| Crystal | Space group | Theory | E_f [eV per atom] |
|---|---|---|---|
| CdBe3STe3 | R3m | PET-MAD-S 1.6 (machine-learned potential) | -0.54 |